First-principles data

PET-OMat-S+D3(BJ) (machine-learned potential) run on As2 In3 P1 (P3m1), (112̄0) facet, 4.3 Å film finished: surface energy = 0.59 J/m2